DFT results

PBEsol ΔSCF on r2SCAN+rVV10 geometries gives a C atom (in C4H12NOSi; bonded to 3 H and N; one of 2 alike) of the adsorbed product of the step O-SiMe2(NMe2)* + N2O → O-SiMe(NMe2)(OMe)* + N2 (earlier: SiMe2(NMe2)2 binds at O-H and loses NMe2 as HNMe2) on low-cristobalite SiO2 (101) facet terminated by single silanols at 4.9/nm² (surface coverage 0.61 nm⁻²) (remark: not checked against measurements; the product may have lower forms) a core-level C 1s binding-energy shift (relative to C bonded to 3 H and N in gaseous SiMe2(NMe2)2) of 0.34 eV.